Computed values

According to r2SCAN+U, Mg30MnSnO32 [P4/mmm] has a me* of 0.61 m_0.

At the r2SCAN+rVV10 level, neptunium tetrachloride [I4₁/amd, no. 141] shows a me* of 8.70 m_0.

At the r2SCAN+rVV10 level, BaCa₂MgSe₄ [Cmcm, no. 63] shows a me* of 0.46 m_0.

At the r2SCAN+U+rVV10 level, NaTlV2Cl8 [R-3] shows a me* of 9.30 m_0.

According to r2SCAN, CsK₃Cd₂Pb₂ [Pm, no. 6] has a me* of 0.47 m_0.

According to r2SCAN+rVV10, Tl₂MnSnSe₄ [I-42m, no. 121] has a me* of 0.43 m_0.

According to r2SCAN+rVV10, BaSrTiSe₄ [P2₁/m, no. 11] has a me* of 1.60 m_0.

According to r2SCAN+rVV10, C22H12F8N6NiO2 [P-1] has a me* of 12.00 m_0.